DFT results

formula; space group; theory; formation energy [eV per atom]
NaAg3Ga2; P6/mmm, No. 191; DFT-r2SCAN; -0.07